{"formula": "Hf8Rh2AgAu", "sg": "I4/mmm, No. 139", "xc": "r2SCAN+SOC", "density of electronic states g(E) within roughly 0.4 eV on either side of the Fermi level [states/eV per atom]": 0.572, "E_mix (ref. Hf4RhAu and Hf4RhAg, both P4/mmm) [meV atom⁻¹]": -2.816}